First-principles data

* second intermediate in the aqueous cleavage of the Ge-N bond of GeF3-NH2 (a cluster model of the oxidised surface of a nitride of Ge) by HF with H3O⁺, 3 further explicit waters, etchant at 1 mol/L, its parts already together, associative path; at this point: adduct: B3LYP-D4/C-PCM length of the Ge–N bond to the leaving group 1.933 Å